DFT results

Within harmonic transition-state theory on RPBE//rev-vdW-DF2, dissociation of H from adsorbed BH2OC(CH3)(CHC(CH3)(O)), leaving BHOC(CH3)(CHC(CH3)(O))* with H* also adsorbed, at Ir(111) (remark: a lower, chelated state may have been missed; the barrier may be far too high, as the path may not begin at the reactant's lowest pose; an earlier saddle may be higher) is found to have a log10 of the forward rate constant in s⁻¹ (200 °C) of 10.5, a log10 of the forward rate constant in s⁻¹ (300 °C) of 11.0 and a log10 of the forward rate constant in s⁻¹ (400 °C) of 11.3.